Calculated properties

compound & system & functional & total intrinsic atomic orbital (IAO) charge on the outer waters [e] \\
\hline
aqueous [Ga(C9H6NO)(H2O)4]²⁺ & octahedral, singlet, ligand bound by 1 phenolic O and 1 ring N; ligand, in any protonation state: 8-hydroxyquinolinate & ωB97M-V/SMD//B3LYP-D4 with 12 explicit outer waters & 0.62 \\